In experiments on unstrained CaF2 (fluorite, Fm-3m), the smallest direct gap is 11.7 eV (single crystal, Γ15-Γ1 interband transition, above exciton peak, reflection spectra).
Q: What does HSE06@PBE give for calcium fluoride (CaF2) in Fm-3m ((111)-plane biaxial strain: +1%)?
A: The theoretical smallest direct gap is 9.713 eV.